Calculated properties

formula; case; functional; remark; result
amorphous In-Ga oxide (In:Ga = 1:2); "O atom (of a hydroxyl; neighbours In at 2.16 Å (which has 6 O), In at 2.20 Å (5 O), Ga at 2.26 Å (6 O); H at 0.989 Å; 0.99 Å from the defect) at interstitial H (charge +1; as a hydroxyl; nearest metals Ga at 2.3 Å, In at 2.5 Å, In at 2.5 Å, Ga at 2.7 Å and Ga at 2.9 Å), 1 eV broadening, energy scale calibrated to ZnO's measured peak"; LAK with a full core hole on r2SCAN geometries; "not checked against measurements; a learned potential made the glass"; "σ_peak (O K-edge absorption, 1st of 2 peaks) 1.33 Mb; O K-edge XAS intensity at the top of peak 2 of 2 (as a cross section) 1.09 Mb"
amorphous InGaZnO₄ quenched at 3 K/ps; O atom (neighbours Ga at 1.83 Å (which has 4 O), Zn at 2.01 Å (4 O), Zn at 2.05 Å (5 O), Zn at 2.30 Å (5 O)), defect-free, quenched sample 8, 1 eV broadening, energy scale calibrated to ZnO's measured peak; r2SCAN with half a core hole; "not checked against measurements; a learned potential made the glass"; "σ_peak (O K-edge absorption, 1st of 4 peaks) 1.09 Mb; O K-edge XAS intensity at the top of peak 2 of 4 (as a cross section) 1.10 Mb; maximum cross-section of the 3rd of 4 peaks in the O K-edge absorption spectrum 0.86 Mb; O K-edge XAS intensity at the top of peak 4 of 4 (as a cross section) 0.80 Mb"